First-principles data

When Cu1 I6 Mn1 Rb2 (Cm, #8) is calculated with r²SCAN+U+rVV10, the enthalpy of formation is -0.94 eV atom⁻¹. When Sc3TiSn2C2 (P3m1) is calculated with r2SCAN, the enthalpy of formation is -0.78 eV atom⁻¹. We ran r²SCAN+rVV10 on Bi1 I4 Sb3 Sr8 (R3̄m, #166) and found that its enthalpy of formation is -1.55 eV atom⁻¹. When Cs2KRhH6 (Fm-3m) is calculated with r2SCAN, the enthalpy of formation is -0.39 eV atom⁻¹. When LaIn2Sn (P4/mmm) is calculated with r2SCAN, the enthalpy of formation is -0.60 eV atom⁻¹. We ran r2SCAN on Li1 Na1 S4 Sb2 (C2, #5) and found that its enthalpy of formation is -0.78 eV atom⁻¹. When Ag2 Ga3 Zn1 (C2/m, #12) is calculated with r2SCAN, the enthalpy of formation is 0.06 eV atom⁻¹. When B1 Nb1 O4 (I4̄, #82) is calculated with r2SCAN, the enthalpy of formation is -2.64 eV atom⁻¹. When Br2 Po1 Tl4 (I4̄2d, #122) is calculated with r²SCAN+rVV10, the enthalpy of formation is -0.63 eV atom⁻¹. When Ca1 Ge2 Ni3 (P6₃/mmc, #194) is calculated with r2SCAN, the enthalpy of formation is -0.48 eV atom⁻¹. When NdCo2In (Pmma) is calculated with r2SCAN, the enthalpy of formation is -0.24 eV atom⁻¹. When Al1 Sc1 Si1 (P6̄2m, #189) is calculated with r2SCAN, the enthalpy of formation is -0.57 eV atom⁻¹. When Dy1 Rb2 S4 Tb1 (P2/m, #10) is calculated with r²SCAN+rVV10, the enthalpy of formation is -2.18 eV atom⁻¹. We ran r2SCAN on Ba2 K3 O6 Pu1 (C2/m, #12) and found that its enthalpy of formation is -2.52 eV atom⁻¹. When Mg5Ag3In (P63/mcm) is calculated with r2SCAN, the enthalpy of formation is -0.12 eV atom⁻¹. We ran r2SCAN on Ag3 Au2 Mg1 (Cmmm, #65) and found that its enthalpy of formation is -0.21 eV atom⁻¹.